First-principles data

| compound | symmetry | method | result |
|---|---|---|---|
| LaRhZn | Pnma | r2SCAN | nearest-neighbour bond length d(Rh–Zn) 2.68 Å; nearest-neighbour bond length d(La–Rh) 2.98 Å |
| Ba$_{3}$GaAlSn$_{2}$ | Imm2 | r2SCAN | modulus of rigidity (G) 22.3 GPa; elastic modulus (E) 54.7 GPa; Poisson's ratio ν 0.23; mass density 4.98 g/cm³; hydrostatic bulk modulus 33.5 GPa; universal elastic anisotropy (A$_{U}$) 0.32 |
| Li$_{2}$CuBr$_{2}$Cl | Cmc2$_{1}$ | r2SCAN | avg. Bader charge (Li) 0.90 e; avg. Bader charge (Cu) 0.59 e; avg. Bader charge (Br) -0.81 e; avg. Bader charge (Cl) -0.78 e |
| CaRh$_{6}$In$_{5}$ | Cmmm | r2SCAN | resistivity × MFP, worst axis 28.5 ×10⁻¹⁶ Ω m² |
| La$_{3}$Ni$_{2}$Ga$_{4}$ | C2/m | r2SCAN | L* (CIELAB colour) 77; color coordinate a* 2; b* -2; C* (CIELAB color) 3 |
| CaInSnBi | Pmmm | r2SCAN+rVV10 | resistivity × MFP, worst axis 14.4 ×10⁻¹⁶ Ω m² |
| RhIrCuGe | F$\bar{4}$3m | r2SCAN | average volume of rhodium atoms by Bader partitioning 14.6 Å^3; average volume of iridium atoms by Bader partitioning 17.1 Å^3; average volume of copper atoms by Bader partitioning 9.7 Å^3; average volume of germanium atoms by Bader partitioning 11.3 Å^3 |
| C10H18AgN3O6 | P-1 | r2SCAN+rVV10 | EFG tensor eigenvalue V$_{zz}$ for Ag -19.6 ×10²¹ V/m²; EFG asymmetry parameter η at the Ag site 0.54 |
| Hf4N3 | I4/mmm | r2SCAN | modulus of rigidity (G) 102 GPa; elastic modulus (E) 268 GPa; Poisson's ratio ν 0.31; mass density 13.6 g/cm³; hydrostatic bulk modulus 237 GPa; universal elastic anisotropy (A$_{U}$) 0.89 |
| Y$_{3}$Mg$_{3}$RhIrCu | P$\bar{6}$ | r2SCAN | E$_{form}$ -0.53 eV per atom |
| Zr$_{3}$Fe$_{2}$Si$_{3}$ | Cmcm | r2SCAN | modulus of rigidity (G) 94.2 GPa; elastic modulus (E) 233 GPa; Poisson's ratio ν 0.24; mass density 6.10 g/cm³; hydrostatic bulk modulus 146 GPa; universal elastic anisotropy (A$_{U}$) 0.51 |
| ZnHfCl$_{6}$ | P$\bar{3}$1c | r2SCAN+rVV10 | avg. Bader charge (Zn) 1.24 e; avg. Bader charge (Hf) 2.50 e; avg. Bader charge (Cl) -0.62 e |
| EuZn(OH)4·H2O | P-1 | r2SCAN | E$_{form}$ -1.48 eV per atom |
| Cr(NH$_{3}$)$_{3}$Br$_{3}$ | P$\bar{1}$ | r2SCAN+U+rVV10 | average volume of chromium atoms by Bader partitioning 9.2 Å^3; average volume of nitrogen atoms by Bader partitioning 14.7 Å^3; average volume of hydrogen atoms by Bader partitioning 3.6 Å^3; average volume of bromine atoms by Bader partitioning 36.5 Å^3 |
| LaNiSiH | P4/nmm | r2SCAN | electronic DOS at the Fermi energy 0.55 per eV per atom |
| CaMnMo$_{2}$O$_{8}$ | I$\bar{4}$m2 | r2SCAN+U | m$_{e}$* (∥ ab) 1.7 m0; conduction-band effective mass along c 1.4 m0 |